Computed values

transition-state theory on ωB97M-V//r2SCAN+rVV10 gives the reaction OH* + MeSO3H → O3SMe* + H2O (MeSO3H = methanesulfonic acid) on amorphous HfO2 with 6.7 OH per 100 Å² of surface (1.19 nm² surface unit cell, gas-phase pressure of 10 Pa) (remark: r2SCAN+rVV10 missed its lab check on sticking probabilities; no saddle was found; one patch of a glass that a learned potential made; other bonds change too; with estimated vibrations) a lg(r_net / s⁻¹) per site, competing pathways excluded, T = 150 °C of 4.4, a lg(r_net / s⁻¹) per site, competing pathways excluded, T = 250 °C of 4.4, a lg(r_net / s⁻¹) per site, competing pathways excluded, T = 350 °C of 3.9 and a lg(r_net / s⁻¹) per site, competing pathways excluded, T = 450 °C of 3.6.
transition-state theory on r2SCAN+rVV10 gives the reaction Ru(tmm)(CO)3 → C7H5O3Ru* + H* (by C-H scission; Ru(tmm)(CO)3 = tricarbonyl(trimethylenemethane)ruthenium) at a full inhibitor layer of HCOOH (bound by HCOOH → CHO2* + ½ H2; 7.6 per nm²), less one molecule per cell, on bare Ru(0001) surface (1.57 nm² surface unit cell, gas-phase pressure of 10 Pa) (remark: not checked against measurements; an unconfirmed saddle; assumes that the H is carried off; the inhibitors move aside, over an unknown barrier; with estimated vibrations) a lg(r_net / s⁻¹) per site, competing pathways excluded, T = 150 °C of -12.0, a lg(r_net / s⁻¹) per site, competing pathways excluded, T = 250 °C of -9.9 and a lg(r_net / s⁻¹) per site, competing pathways excluded, T = 350 °C of -8.5.